Task: estimate the the Bethe-Salpeter equation (on r2SCAN's bands, from G0W0's gap) result for MgB2O4 in C2/c (gap: G0W0).
Answer: computed lowest dipole-allowed excitonic transition energy (using the G_0W_0 gap) 9.84 eV

Task: estimate the phonons alone in r2SCAN, at 300 K result for HfCu2Si2 in I4/mmm.
Answer: electron MFP at 300 K from r²SCAN 13.7 nm

Task: estimate the r2SCAN+D4 result for Hf(CN2)2 in P2/m, No. 10.
Answer: computed electronic band gap 1.65 eV

Q: What does DFT-r2SCAN give for potarite (PdHg) in P4/mmm?
A: The electron-phonon resistivity at 300 K along the direction of highest conductivity is 2.98 μΩ-cm.

Q: What does DFT-r2SCAN give for RhIrO4 in I41md, No. 109 (remark: the magnetic order is undecided)?
A: The max. atomic moment is 0.09 Bohr magnetons, the magnetic polarization J is 0.05 T, the modulus of the electron spin polarization P(E_F) is 8 % and the energy change from FM to the most stable non-FM ordering is 1.2 meV per magnetic atom.

Q: What does DFT-r2SCAN give for AcPd3 in Pm-3m, No. 221?
A: The formation energy per atom is -0.75 eV/atom.

Q: What does DFT-r2SCAN give for TiTcC2 in P63/mmc, No. 194 (remark: the magnetic order is undecided)?
A: The max. atomic moment is 0.29 Bohr magnetons, the magnetic polarization J is 0.13 T, the modulus of the electron spin polarization P(E_F) is 37 % and the energy change from FM to the most stable non-FM ordering is 3.5 meV per magnetic atom.

Task: estimate the r2SCAN+rVV10 result for Ti5MoAu2 in P-4m2.
Answer: ρ 9.40 g/cm^3, energy above the convex hull of competing phases 35 meV atom⁻¹, cohesive energy (E_coh) 5.12 eV/atom and density of states at the Fermi energy 0.76 per eV per atom

Task: estimate the r2SCAN+rVV10 result for Zn2BeI6 in C222, No. 21.
Answer: net spin moment 0.00 μB per atom

Task: estimate the DFT-r2SCAN result for CaP4 in P21/c, No. 14.
Answer: atomic volume 23.2 Å^3/atom

Task: estimate the DFT-r2SCAN result for CaLuC4 in C2/m, No. 12.
Answer: atomic volume 14.1 Å^3/atom

Q: What does time-dependent LDA give for Tc3B4C in P-6m2, No. 187?
A: The main peak position of the TDDFT energy-loss function is 27.7 eV.

Task: estimate the PBE+D3 result for ZrICl in P3m1, No. 156.
Answer: formation energy per atom -1.20 eV/atom

Task: estimate the r2SCAN+rVV10 result for LiGaSn2 in Imma, No. 74.
Answer: ρ 5.33 g/cm^3, energy above the convex hull of competing phases 42 meV atom⁻¹, cohesive energy (E_coh) 3.09 eV/atom and density of states at the Fermi energy 0.05 per eV per atom

Task: estimate the DFT-HSE06 result for ordered Ba0.5Sr0.5S in R-3m, No. 166.
Answer: formation energy per atom -2.31 eV/atom

Q: What does a calculation of effective masses (r2SCAN on HSE06's structure, without spin-orbit coupling) give for KCuZrSe3 in Cmmm, No. 65?
A: The hole effective mass in the lightest direction is 0.22 m_0, the separation ΔE between the top valence band and the next lower band at the hole band edge is 0.31 eV, the minimum interband spacing to the next-higher band over near-edge electron states is 0.23 eV, the minimum splitting between the top two valence bands near the VBM is 0.20 eV, the energy separation between the CBM and the opposite-spin conduction band edge is 0.00 eV and the absolute VBM offset between spin channels is 0.00 eV.